cubic SrTiO3 (Pm-3m), +1.5% biaxial strain in the (001) plane; PBEsol; mass per unit volume: 5.044 g/cc; average nearest-neighbor distance: 2.116 Å; min. Ti–1NN distance: 1.931 Å; longest center-to-vertex distance in the Ti coordination polyhedron: 1.977 Å; out-of-plane strain ε⊥ for the (001) orientation: -0.845 %; vs observed: unstrained SrTiO3 (Pm-3m): density = 5.117 g/cm³ (single crystal)
ordered Ba0.5Sr0.5HfPt2Bi2 (R3m); PET-OMat-S (machine-learned potential); enthalpy of formation: -0.70 eV per atom